First-principles data

formula & space group & functional & result & observed \\
\hline
YSi2 & P6/mmm & r²SCAN & direction-averaged coefficient of linear thermal expansion (CLTE) at 300 K 22.0 ×10⁻⁶ K⁻¹; coefficient of thermal expansion at 300 K in the full quasiharmonic approximation 30.0 ×10⁻⁶ K⁻¹; electronic component α_e of the coefficient of thermal expansion 0.1 ×10⁻⁶ K⁻¹; Grüneisen parameter γ at 300 K 2.90; thermal pressure coefficient γ_V at 300 K 5.8 MPa/K; relative volume increase due to zero-point motion 0.79 % of volume & YSi2 (phase not stated): linear thermal expansion coefficient = 7.8 10⁻⁶/K \\
cubic columbium carbide & - & r²SCAN & direction-averaged coefficient of linear thermal expansion (CLTE) at 300 K 6.7 ×10⁻⁶ K⁻¹; mean α_L (300–1000 K) 7.9 ×10⁻⁶ K⁻¹; coefficient of thermal expansion at 300 K in the full quasiharmonic approximation 7.0 ×10⁻⁶ K⁻¹; Grüneisen parameter γ at 300 K 2.21; thermal pressure coefficient γ_V at 300 K 6.2 MPa/K; relative volume increase due to zero-point motion 0.58 % of volume & linear thermal expansion coefficient = 7.02 10⁻⁶/K \\